Task: estimate the r2SCAN molecular dynamics result for the recoil ejection of H from the surface of initially clean asymmetric-dimer Si(100)-p(2×2) with HCl added to a coverage of 1.7 × 10¹⁴ cm⁻² (hydrogen at a depth of 0.51 Å from the slab's highest atom, attached through 1 H–Si bond, recoiling perpendicularly outward, 0 K, 1.18 nm² cell) (remark: not checked against measurements).
Answer: outward kinetic energy left to the H once it has escaped (estimated after a recoil of 3.706 eV) 0.09 eV and outward kinetic energy left to the H once it has escaped (estimated after a recoil of 5.206 eV) 1.64 eV